Calculated properties

trigonal Ho<sub>2</sub>O<sub>2</sub>S (P-3m1) | the study of doping limits (r2SCAN, against HSE06's band edges) | n-type dopability limit below the conduction-band minimum (CBM) -0.63 eV | p-type Fermi level limit above E<sub>v</sub> 0.03 eV